Relaxed structures from a DFT study of As on Al's site at the As core of the perfect 60° dislocation in AlAs (F-43m)

They can include metastable forms and reference structures, such as a clean host or a free molecule. Learned potentials proposed many of the starting structures, and made any amorphous part.

Carriers that the clean core traps (288 Al and 288 As atoms, charge +1, net moment 1 μB), relaxed in r2SCAN:
576
Lattice="18.933 -19.7561 -0.9002 22.6942 19.7561 0.4501 0 0 16.0645" pbc="T T T"
As 24.822 -0.433 -0.264
As 23.023 -3.705 -0.012
Al 18.33 -2.87 -0.026
Al 25.333 -2.866 -0.01
As 20.884 -6.99 0.15
Al 23.193 -6.169 0.123
As 16.085 -3.741 0.068
As 20.666 -16.873 0.212
Al 23.037 -16.035 0.209
As 23.204 -13.567 0.232
Al 25.562 -12.77 0.245
As 25.621 -10.278 0.217
Al 20.941 -9.453 0.214
As 27.973 -6.918 0.181
Al 16.266 -6.19 0.218
Al 30.31 -5.991 0.241
As 30.357 -3.425 0.151
Al 16.137 -16.056 0.271
As 16.292 -13.601 0.329
Al 18.594 -12.748 0.265
As 18.636 -10.289 0.265
Al 27.962 -9.438 0.253
As 11.14 -0.632 0.331
Al 14.07 -9.495 0.387
As 14.01 -7.065 0.392
Al 11.621 -3.019 0.419
Al 32.899 -2.762 0.449
As 11.781 -10.306 0.515
Al 9.457 -6.379 0.624
As 40.483 -0.438 0.613
Al 35.971 0.433 0.647
As 7.139 -7.061 0.732
As 33.578 -0.365 0.708
As 9.447 -3.99 0.752
As 36.524 2.853 0.786
Al 5.164 -2.843 0.886
Al 34.489 7.037 0.904
Al 8.218 0.337 1.044
Al 32.189 3.944 0.953
As 32.171 6.344 1.008
As 5.772 -0.432 1.072
Al 1.224 0.447 1.056
As 8.862 2.758 1.128
As 29.926 3.114 1.068
Al 29.844 10.281 1.109
As 11.333 6.02 1.237
Al 27.582 7.08 1.177
As 13.674 9.461 1.244
As 27.542 9.503 1.202
Al 11.36 3.478 1.263
As 25.328 6.188 1.299
Al 13.665 6.943 1.303
As 20.683 9.451 1.331
Al 16.023 10.281 1.311
Al 22.99 10.292 1.3
As 16.09 12.767 1.313
As 23.047 12.75 1.331
Al 25.352 13.608 1.288
As 16.253 2.852 1.434
Al 25.459 3.742 1.359
As 18.414 6.159 1.37
Al 20.724 6.988 1.359
Al 18.45 13.57 1.353
As 18.657 16.034 1.413
As 25.538 16.063 1.37
Al 21.033 16.885 1.418
As 23.217 2.86 1.46
Al 18.565 3.694 1.459
As 14.422 -0.515 1.556
Al 16.668 0.403 1.64
As 21.354 -0.436 1.719
As 28.265 -0.367 1.73
Al 23.62 0.423 1.703
As 19.515 -3.71 2.004
As 26.621 -3.653 2.041
Al 21.797 -2.875 1.965
Al 30.255 0.919 2.005
As 24.403 -6.975 2.145
Al 19.705 -6.167 2.149
Al 14.919 -2.913 2.061
Al 28.966 -2.763 2.092
Al 19.551 -16.034 2.226
Al 22.052 -12.739 2.24
As 22.108 -10.271 2.224
Al 24.437 -9.453 2.215
As 17.422 -7.009 2.226
Al 26.73 -6.134 2.167
As 17.221 -16.905 2.265
As 19.726 -13.574 2.265
Al 15.193 -12.746 2.349
As 29.124 -10.322 2.277
Al 17.492 -9.461 2.277
As 31.482 -6.887 2.275
As 15.207 -10.307 2.379
Al 12.862 -6.272 2.415
Al 33.865 -6.136 2.415
As 12.741 -3.851 2.404
Al 10.63 -9.536 2.543
As 34.033 -3.655 2.464
Al 36.47 -2.867 2.524
As 10.601 -7.131 2.607
As 37.028 -0.443 2.644
Al 39.402 0.421 2.627
Al 6.049 -6.218 2.763
Al 8.443 -3.103 2.801
Al 32.657 0.694 2.755
Al 35.52 3.781 2.812
As 6.133 -3.782 2.871
As 33.228 3.062 2.933
As 35.593 6.208 2.892
Al 31.032 7.106 3.036
As 9.028 -0.73 3.09
As 2.313 -0.41 3.054
Al 4.698 0.438 3.081
As 5.246 2.871 3.111
Al 7.676 3.626 3.135
Al 28.777 3.905 3.104
As 30.997 9.514 3.097
As 7.789 6.118 3.156
As 28.74 6.314 3.167
Al 10.16 6.908 3.227
Al 12.509 10.337 3.234
Al 26.412 10.314 3.226
As 12.666 2.74 3.301
As 14.886 6.137 3.33
Al 24.175 7.011 3.312
As 17.195 9.45 3.326
As 24.127 9.461 3.3
Al 19.526 10.273 3.339
As 26.441 12.753 3.28
Al 21.924 13.581 3.349
As 26.609 2.906 3.369
Al 14.995 3.653 3.404
As 21.891 6.162 3.371
Al 17.219 6.974 3.367
As 19.594 12.74 3.357
As 22.134 16.04 3.415
Al 24.472 16.917 3.393
Al 13.138 0.283 3.466
As 19.768 2.863 3.488
Al 22.05 3.706 3.456
As 17.881 -0.436 3.692
Al 20.154 0.417 3.692
Al 27.046 0.494 3.692
As 24.821 -0.433 3.75
As 23.022 -3.704 4.002
Al 18.332 -2.87 3.992
Al 25.331 -2.865 4.005
Al 23.192 -6.169 4.138
As 16.089 -3.742 4.089
As 20.666 -16.873 4.226
Al 23.036 -16.035 4.219
As 23.204 -13.567 4.246
As 25.621 -10.279 4.231
Al 20.94 -9.453 4.229
As 20.883 -6.989 4.164
As 27.973 -6.919 4.196
Al 16.267 -6.189 4.235
As 30.357 -3.425 4.167
Al 16.137 -16.056 4.285
As 16.292 -13.601 4.343
Al 25.563 -12.772 4.255
Al 18.594 -12.748 4.28
As 18.635 -10.288 4.28
Al 27.963 -9.439 4.267
Al 30.31 -5.992 4.256
Al 14.071 -9.497 4.4
As 14.012 -7.069 4.403
Al 11.624 -3.019 4.43
As 11.124 -0.639 4.372
As 11.782 -10.306 4.529
Al 32.9 -2.762 4.465
Al 9.457 -6.379 4.641
As 40.481 -0.438 4.625
As 7.139 -7.063 4.748
As 33.579 -0.365 4.723
Al 35.972 0.433 4.663
As 9.449 -3.992 4.771
As 36.524 2.852 4.801
Al 5.163 -2.843 4.902
Al 34.489 7.037 4.919
Al 32.189 3.944 4.968
As 32.171 6.344 5.023
As 5.761 -0.431 5.1
Al 8.204 0.341 5.097
Al 1.221 0.448 5.061
As 29.926 3.114 5.083
Al 29.843 10.28 5.125
As 8.858 2.758 5.152
Al 27.582 7.08 5.193
As 27.542 9.502 5.218
Al 11.356 3.471 5.273
As 11.332 6.015 5.253
As 25.328 6.187 5.315
Al 13.664 6.941 5.317
As 20.682 9.449 5.346
As 13.674 9.459 5.26
Al 16.022 10.279 5.326
Al 22.989 10.291 5.316
As 23.046 12.75 5.347
As 16.089 12.766 5.328
Al 25.352 13.608 5.304
As 16.249 2.848 5.449
Al 25.459 3.742 5.375
As 18.412 6.156 5.386
Al 20.723 6.987 5.375
Al 18.449 13.569 5.368
As 18.656 16.034 5.428
As 25.537 16.063 5.387
Al 21.031 16.884 5.43
As 23.217 2.86 5.476
Al 18.562 3.691 5.474
As 14.408 -0.52 5.58
As 21.359 -0.437 5.735
As 28.265 -0.367 5.745
Al 16.659 0.398 5.657
Al 23.623 0.424 5.719
As 19.518 -3.711 6.021
Al 21.799 -2.876 5.982
Al 30.255 0.918 6.02
As 26.621 -3.653 6.056
Al 14.921 -2.914 6.081
Al 28.966 -2.764 6.107
Al 19.55 -16.035 6.241
As 22.107 -10.271 6.239
Al 24.437 -9.454 6.229
As 17.424 -7.01 6.243
As 24.402 -6.975 6.16
Al 19.707 -6.168 6.165
Al 26.73 -6.135 6.182
As 17.221 -16.904 6.281
As 19.726 -13.574 6.281
Al 22.052 -12.739 6.254
As 29.124 -10.321 6.292
Al 17.493 -9.462 6.293
As 31.482 -6.887 6.291
Al 15.195 -12.75 6.364
As 15.21 -10.313 6.391
Al 12.864 -6.287 6.426
Al 33.865 -6.136 6.431
As 12.747 -3.868 6.41
As 34.034 -3.655 6.48
Al 36.471 -2.867 6.54
Al 10.63 -9.543 6.559
As 10.601 -7.138 6.622
Al 39.404 0.421 6.642
As 37.029 -0.443 6.66
Al 6.048 -6.222 6.778
Al 8.442 -3.11 6.817
Al 32.657 0.693 6.77
Al 35.52 3.78 6.828
As 6.131 -3.785 6.887
As 33.228 3.062 6.949
As 35.593 6.207 6.907
As 9.028 -0.737 7.147
As 2.29 -0.409 7.067
Al 4.661 0.45 7.084
As 5.239 2.876 7.127
Al 7.669 3.637 7.148
Al 28.777 3.904 7.12
Al 31.032 7.103 7.052
As 30.996 9.511 7.112
As 7.786 6.126 7.172
As 28.739 6.312 7.183
Al 10.158 6.91 7.238
Al 12.509 10.337 7.249
Al 26.411 10.313 7.242
As 12.662 2.74 7.322
As 14.884 6.135 7.346
Al 24.175 7.01 7.328
As 17.193 9.449 7.342
As 24.126 9.46 7.316
As 26.439 12.752 7.296
As 26.608 2.905 7.385
Al 14.996 3.652 7.42
As 21.891 6.161 7.386
Al 17.218 6.973 7.382
Al 19.524 10.272 7.355
As 19.591 12.739 7.372
Al 21.921 13.58 7.364
As 22.127 16.039 7.43
Al 24.462 16.916 7.404
Al 13.16 0.296 7.506
As 19.768 2.862 7.504
Al 22.05 3.706 7.472
As 17.886 -0.438 7.703
Al 20.159 0.417 7.706
Al 27.048 0.493 7.709
As 24.822 -0.433 7.767
As 23.024 -3.705 8.018
Al 18.336 -2.871 8.009
Al 25.333 -2.866 8.022
As 16.091 -3.742 8.107
As 20.664 -16.872 8.243
Al 23.033 -16.032 8.235
As 25.62 -10.276 8.247
Al 20.941 -9.454 8.245
As 20.884 -6.99 8.18
As 27.973 -6.918 8.212
Al 23.193 -6.17 8.154
As 30.357 -3.425 8.183
Al 16.137 -16.056 8.302
As 23.202 -13.564 8.262
Al 25.56 -12.767 8.272
Al 18.594 -12.749 8.296
As 18.635 -10.29 8.296
Al 27.962 -9.438 8.282
Al 16.27 -6.192 8.252
Al 30.31 -5.991 8.272
As 16.292 -13.601 8.36
Al 14.075 -9.51 8.414
As 14.019 -7.084 8.411
Al 11.634 -3.075 8.442
As 11.147 -0.69 8.396
As 11.782 -10.312 8.545
Al 32.9 -2.762 8.481
As 40.478 -0.438 8.644
Al 9.456 -6.397 8.657
As 33.579 -0.365 8.739
Al 35.973 0.433 8.679
As 7.135 -7.069 8.764
As 9.446 -4.009 8.785
As 36.524 2.852 8.817
Al 5.146 -2.849 8.909
Al 34.489 7.033 8.935
Al 32.189 3.942 8.985
As 32.17 6.342 9.039
As 5.707 -0.425 9.106
Al 1.216 0.449 9.082
Al 8.109 0.368 9.084
As 29.926 3.112 9.099
Al 29.842 10.273 9.141
As 8.843 2.762 9.166
Al 27.581 7.077 9.209
As 27.54 9.499 9.234
Al 11.347 3.479 9.285
As 11.328 6.019 9.269
As 25.327 6.186 9.331
Al 13.664 6.942 9.332
As 13.673 9.459 9.276
Al 16.022 10.28 9.342
Al 22.988 10.29 9.332
As 16.089 12.766 9.345
Al 25.347 13.605 9.318
Al 25.459 3.741 9.391
As 18.412 6.158 9.402
Al 20.723 6.987 9.391
As 20.681 9.449 9.362
As 23.042 12.749 9.363
Al 18.449 13.569 9.384
As 18.655 16.034 9.444
As 25.523 16.061 9.4
Al 21.031 16.884 9.448
As 16.252 2.85 9.466
As 23.217 2.859 9.492
Al 18.566 3.693 9.49
As 14.428 -0.513 9.603
Al 16.683 0.403 9.671
Al 23.624 0.423 9.736
As 21.36 -0.438 9.751
As 28.265 -0.368 9.762
As 19.52 -3.713 10.038
Al 21.802 -2.877 9.998
Al 30.255 0.917 10.036
As 26.622 -3.654 10.072
Al 14.933 -2.914 10.103
Al 28.966 -2.764 10.124
Al 24.436 -9.453 10.247
As 24.403 -6.975 10.177
Al 19.708 -6.17 10.182
Al 26.73 -6.135 10.198
As 17.221 -16.904 10.298
Al 19.55 -16.034 10.259
As 19.725 -13.574 10.298
Al 22.052 -12.739 10.272
As 22.107 -10.271 10.256
As 29.123 -10.319 10.308
Al 17.493 -9.464 10.31
As 17.425 -7.012 10.259
As 31.482 -6.886 10.307
Al 15.194 -12.749 10.383
As 15.208 -10.31 10.413
Al 12.877 -6.324 10.439
Al 33.865 -6.136 10.448
As 12.77 -3.906 10.414
As 34.034 -3.655 10.497
Al 10.63 -9.552 10.575
As 10.604 -7.148 10.638
Al 36.471 -2.867 10.557
As 37.028 -0.443 10.677
Al 39.403 0.421 10.661
Al 6.039 -6.234 10.792
Al 8.408 -3.146 10.816
Al 32.658 0.693 10.787
Al 35.52 3.78 10.845
As 6.101 -3.795 10.897
As 35.593 6.207 10.924
As 33.228 3.062 10.966
As 8.874 -0.734 11.127
As 2.288 -0.408 11.089
Al 4.655 0.457 11.115
As 5.237 2.881 11.145
Al 28.776 3.902 11.136
Al 31.031 7.099 11.068
As 30.994 9.507 11.129
Al 7.664 3.644 11.167
As 7.783 6.131 11.189
As 28.738 6.31 11.2
As 12.661 2.784 11.348
Al 10.155 6.914 11.257
Al 24.174 7.008 11.344
As 24.123 9.458 11.332
Al 12.509 10.338 11.265
Al 26.408 10.309 11.258
As 26.431 12.747 11.311
As 26.608 2.904 11.401
Al 15.013 3.668 11.441
As 14.888 6.146 11.363
As 21.891 6.161 11.403
Al 17.223 6.977 11.399
As 17.195 9.452 11.358
Al 19.526 10.274 11.372
As 19.592 12.74 11.389
Al 21.922 13.581 11.381
As 22.128 16.04 11.448
Al 24.463 16.916 11.425
Al 13.229 0.383 11.521
As 19.77 2.862 11.52
Al 22.051 3.706 11.488
As 17.891 -0.438 11.722
Al 20.162 0.417 11.723
Al 27.047 0.493 11.725
As 24.822 -0.434 11.783
As 11.147 -0.819 11.929
As 23.024 -3.706 12.035
Al 18.341 -2.871 12.026
Al 25.333 -2.866 12.038
As 16.098 -3.747 12.123
As 20.884 -6.991 12.198
As 27.973 -6.918 12.229
Al 23.193 -6.17 12.171
As 30.358 -3.425 12.199
As 20.664 -16.872 12.26
Al 16.137 -16.056 12.319
Al 23.033 -16.032 12.258
As 23.203 -13.565 12.28
Al 25.56 -12.767 12.292
Al 18.594 -12.749 12.313
As 18.636 -10.29 12.313
As 25.62 -10.276 12.264
Al 20.941 -9.454 12.263
Al 27.962 -9.437 12.3
Al 16.271 -6.196 12.269
Al 30.311 -5.991 12.289
As 16.292 -13.601 12.378
Al 14.073 -9.504 12.438
As 14.016 -7.076 12.445
Al 11.608 -3.168 12.437
Al 32.9 -2.762 12.498
As 11.782 -10.31 12.564
Al 9.448 -6.412 12.669
As 40.478 -0.437 12.662
Al 35.972 0.433 12.696
As 7.128 -7.075 12.778
As 9.407 -4.024 12.793
As 33.579 -0.365 12.756
As 36.524 2.852 12.834
Al 5.154 -2.848 12.936
Al 32.189 3.943 13.001
Al 34.49 7.034 12.952
As 5.726 -0.422 13.125
Al 1.216 0.45 13.105
Al 8.128 0.386 13.145
As 29.926 3.113 13.116
As 32.17 6.342 13.056
As 8.851 2.776 13.18
Al 27.58 7.075 13.226
Al 29.838 10.269 13.157
Al 11.359 3.501 13.33
As 11.329 6.031 13.289
As 25.326 6.185 13.347
As 13.674 9.463 13.292
As 27.537 9.497 13.25
Al 22.989 10.291 13.349
Al 25.349 13.607 13.337
Al 25.459 3.74 13.407
As 18.413 6.158 13.418
Al 13.667 6.946 13.353
Al 20.724 6.988 13.408
As 20.682 9.45 13.379
Al 16.023 10.282 13.359
As 23.045 12.75 13.38
As 16.089 12.767 13.361
Al 18.45 13.57 13.401
As 25.529 16.063 13.42
As 16.255 2.852 13.484
As 23.217 2.859 13.509
Al 18.568 3.693 13.507
As 18.656 16.035 13.461
Al 21.031 16.885 13.466
As 14.406 -0.513 13.597
Al 16.666 0.401 13.68
As 21.36 -0.438 13.769
As 28.265 -0.367 13.779
Al 23.624 0.423 13.753
Al 21.801 -2.876 14.015
As 19.52 -3.712 14.056
As 26.621 -3.653 14.089
Al 14.918 -2.918 14.1
Al 28.966 -2.764 14.14
Al 30.255 0.918 14.053
As 24.403 -6.975 14.194
Al 19.708 -6.169 14.198
Al 26.73 -6.134 14.215
As 17.221 -16.904 14.315
Al 19.55 -16.034 14.277
As 19.726 -13.574 14.315
Al 22.052 -12.739 14.29
As 22.108 -10.271 14.273
As 29.124 -10.316 14.326
Al 17.493 -9.464 14.327
Al 24.437 -9.453 14.264
As 17.425 -7.012 14.277
As 31.483 -6.885 14.324
Al 15.194 -12.749 14.4
As 15.209 -10.31 14.432
Al 12.863 -6.283 14.464
Al 33.866 -6.135 14.464
As 12.74 -3.854 14.456
As 34.034 -3.654 14.513
Al 10.631 -9.542 14.592
Al 36.471 -2.867 14.574
As 10.601 -7.136 14.655
As 37.029 -0.443 14.694
Al 39.403 0.421 14.679
Al 6.048 -6.221 14.811
Al 8.441 -3.109 14.846
Al 32.657 0.694 14.803
As 6.131 -3.782 14.917
Al 35.52 3.78 14.861
As 35.593 6.207 14.941
As 33.227 3.062 14.982
As 9.052 -0.737 15.092
As 2.299 -0.409 15.105
Al 4.675 0.448 15.145
Al 31.032 7.103 15.085
As 30.996 9.512 15.145
As 5.242 2.877 15.162
Al 7.671 3.641 15.193
Al 28.777 3.904 15.153
As 7.786 6.129 15.206
As 28.74 6.313 15.216
Al 10.157 6.917 15.281
As 24.126 9.461 15.349
Al 12.509 10.34 15.283
Al 26.411 10.313 15.275
As 26.44 12.753 15.328
As 12.672 2.749 15.355
As 26.608 2.905 15.418
As 14.888 6.141 15.379
As 21.892 6.162 15.419
Al 17.221 6.976 15.415
Al 24.175 7.01 15.361
As 17.195 9.452 15.374
Al 19.526 10.274 15.388
As 19.593 12.74 15.406
Al 21.923 13.581 15.398
Al 24.466 16.917 15.444
Al 13.165 0.296 15.527
As 19.769 2.862 15.537
Al 15.002 3.66 15.455
Al 22.051 3.706 15.504
As 22.13 16.04 15.465
As 17.879 -0.436 15.734
Al 20.154 0.416 15.736
Al 27.047 0.493 15.742
